Computed values

(11-20) In<sub>2</sub>AlPAs<sub>2</sub> surface (No. 156), 4.2 Å thick layer by revPBE => electron affinity (EA) 3.46 eV
(11-20) Si<sub>2</sub>CGe surface (No. 156), 3.4 Å thick layer by GGA-PBE => electron work function 4.58 eV
CoFe (R-3m), (10-10) surface, 3.6 Å film by GGA-PBEsol => average distance from each atom to its closest neighbor 2.392 Å, film thickness (nucleus to nucleus) 2.259 Å, minimum atomic pair distance r<sub>min</sub> 2.376 Å
A15 Nb<sub>3</sub>Ir by GGA-PBEsol => DOS within ~0.4 eV of E<sub>F</sub> 0.758 states/eV per atom
ZrSnTe<sub>4</sub>, nanosheet by DFT-LDA => unit-cell edge length a 3.871 Å, cell parameter along the b axis 7.070 Å, average distance from each atom to its closest neighbor 2.869 Å, height difference Δz between the highest and lowest atoms 3.552 Å, average distance between Zr and its 6 nearest neighbours 2.860 Å
(001) FeB-type TiSi surface (No. 62), 4.9 Å thick layer by DFT-LDA => DOS within ~0.2 eV of E<sub>F</sub> 1.179 states/eV per atom
TiSiC<sub>2</sub> (No. 8), As-on-C substitution (site 8 of 8), 1 in every 24 substituted by HSE (remark: doubtful: the moment doesn't fit the electron count, so bands are partly filled on this k-mesh) => theoretical largest gap near E<sub>F</sub> 0.875 eV, theoretical occupied-unoccupied gap 0.000 eV, total magnetic moment per cell 0.500 μ_B, maximum spin magnetic moment on a single atom 0.091 μ_B
(010) ordered Ba<sub>0.5</sub>Sr<sub>0.5</sub>ZnOS surface (No. 38), 7.7 Å thick layer by HSEsol => VBM depth below vacuum 5.33 eV
GaAl6P7 (Cm) by GGA-PBEsol => unit-cell edge length a 6.696 Å, cell parameter along the b axis 3.866 Å, unit-cell parameter c 22.20 Å
LiCl (R-3m), Zn substituting for Li, under +1% of biaxial strain in the (111) plane, 1 in 16 by HSE06@PBE => theoretical largest gap near E<sub>F</sub> 4.366 eV, theoretical occupied-unoccupied gap 1.024 eV, total magnetic moment per cell 0.998 μ_B, maximum spin magnetic moment on a single atom 0.424 μ_B [measured: undoped LiCl (NaCl structure, Fm-3m): band gap = 9.4 eV]
ordered Mg<sub>0.25</sub>Cd<sub>0.375</sub>Hg<sub>0.375</sub>Se (No. 16), neutral Hg-site vacancy (site 1 of 2), 32-atom cell, μ<sub>i</sub> = μ<sub>i</sub>(pure element) by PET-OMat-S (machine-learned potential) => defect formation enthalpy ΔH<sub>f</sub> 2.29 eV
Ge3SiO8 (Cmmm), As substituting for O (site 3 of 3), 1 in 16 by GGA-PBE => energy of substitution 6.40 eV
AgAlSSe (Cc), (010) surface, 8.3 Å film by GGA-PBE => surface energy σ 0.35 J/m^2
VNbO<sub>4</sub> (No. 51) by GGA-PBEsol => heat of formation -2.47 eV atom⁻¹
(100) ordered Mg<sub>0.6</sub>Zn<sub>0.4</sub>O surface (No. 12), 13.0 Å thick layer by SevenNet-l3i5 (machine-learned potential) => surface energy σ 2.15 J/m^2
(0001) β-Ge<sub>3</sub>N<sub>4</sub> surface (No. 176), 4.6 Å thick layer by HSE06@PBE => VBM depth below vacuum 6.90 eV
body-centered cubic Au by GGA-PBE => DOS within ~0.4 eV of E<sub>F</sub> 0.287 states/eV per atom
ordered GeSb<sub>2</sub>S<sub>1.5</sub>Te<sub>2.5</sub> (No. 6) by rev-vdW-DF2 => heat of formation -0.16 eV atom⁻¹
(100) ScNbSi<sub>2</sub> surface (No. 31), 3.7 Å thick layer by rVV10 (remark: doubtful: it includes the strain energy of another functional's geometry) => surface energy σ 1.84 J/m^2
ordered PbS<sub>0.25</sub>Se<sub>0.75</sub> (No. 166) by GGA-PBEsol => unit-cell edge length a 4.279 Å, unit-cell parameter c 41.93 Å
Y2TaNbO8 (C2), neutral Y vacancy (site 2 of 2), 24-atom cell by GGA-PBEsol => mean outward displacement of first-shell atoms from the defect site 0.151 Å, largest host-atom relaxation distance 0.280 Å
(110) Nb<sub>3</sub>MoCo<sub>2</sub> surface (No. 42), 8.5 Å thick layer by GGA-PBEsol => surface energy σ 2.96 J/m^2
TaWS<sub>4</sub> (No. 187), Cr-on-Ta substitution, doped at 1 in 4, biaxially strained by +1% in the (0001) plane by PBE+D3(BJ) => energy of substitution 1.22 eV
(100) α-cristobalite-like CO<sub>2</sub> surface, 9.9 Å thick layer by DFT-LDA => VBM depth below vacuum 8.46 eV
TiPdAlAs (No. 31) by GGA-PBE => unit-cell edge length a 3.588 Å, cell parameter along the b axis 5.824 Å, unit-cell parameter c 6.543 Å, crystal density 6.223 g/cm3, average distance from each atom to its closest neighbor 2.550 Å, minimum atomic pair distance r<sub>min</sub> 2.540 Å
(100) CdZn<sub>2</sub>S<sub>2</sub>Se surface (No. 119), 5.9 Å thick layer by HSE06@PBE => electron affinity (EA) 3.60 eV
(11-20) ordered Cd<sub>0.5</sub>Zn<sub>0.5</sub>S surface (No. 160), 7.9 Å thick layer by GGA-PBE (remark: doubtful: it includes the strain energy of another functional's geometry) => surface energy σ 0.40 J/m^2
(010) InAlO<sub>3</sub> surface (No. 9), 12.3 Å thick layer by GGA-PBEsol (remark: doubtful: it includes the strain energy of another functional's geometry) => surface energy σ 1.27 J/m^2
ordered Sn<sub>0.25</sub>Ge<sub>0.5</sub>Si<sub>0.25</sub>O<sub>2</sub> (No. 35), neutral Ge-site vacancy (site 1 of 2), 24-atom cell, μ<sub>i</sub> = μ<sub>i</sub>(pure element) by MACE-MPA-0+D3(BJ) (machine-learned potential) => defect formation enthalpy ΔH<sub>f</sub> 10.26 eV
Tl<sub>3</sub>AsSe<sub>2</sub>S (No. 8) by MACE-MPA-0 (machine-learned potential) => heat of formation -0.32 eV atom⁻¹
Bi2Te2Se (R-3m), sheet, 3 layers by PBE+D4 => electron affinity (EA) 4.63 eV
Cs<sub>4</sub>PdPtC<sub>4</sub> (No. 164), Ba-on-Cs substitution (15-fold site), 8.33% Ba-doped by GGA-PBE => theoretical largest gap near E<sub>F</sub> 1.400 eV, theoretical occupied-unoccupied gap 0.000 eV